First-principles data

Calculations on CuZnAl2GeSi2BN8 [P2] with HSE06 hybrid DFT yield a calculated smallest direct band-gap energy E_g,dir of 3.89 eV, a calculated band gap including spin-orbit coupling of 3.63 eV, a crystallographic density D_x of 4.69 g/cm^3 and an energy relative to competing phases of 114 meV per atom.
Calculations on Zn2CoTa2O8 [C2/c] with r2SCAN+U yield a calculated smallest direct band-gap energy E_g,dir of 3.49 eV.
With HSE06 hybrid DFT, we obtain for Na2MgHfTe4 [P2/m] a calculated smallest direct band-gap energy E_g,dir of 0.89 eV and a calculated band gap including spin-orbit coupling of 0.58 eV.
With r2SCAN meta-GGA, we obtain for RhSbSe [P213] a calculated smallest direct band-gap energy E_g,dir of 1.21 eV.
With HSE06 hybrid DFT, we obtain for Ba3WN4 [Pbca] a calculated smallest direct band-gap energy E_g,dir of 2.93 eV.
With r2SCAN meta-GGA, we obtain for Cs4Li4Cu2Ga2Se5S3 [P1] a calculated smallest direct band-gap energy E_g,dir of 2.41 eV.
Calculations on KZnScSeS2 [Cmc21] with r2SCAN meta-GGA yield a calculated smallest direct band-gap energy E_g,dir of 2.25 eV.
With HSEsol, we obtain for AgMgInS3 [Cc] a calculated smallest direct band-gap energy E_g,dir of 2.29 eV, a calculated band gap including spin-orbit coupling of 2.27 eV, a crystallographic density D_x of 4.06 g/cm^3 and an energy relative to competing phases of 31 meV per atom.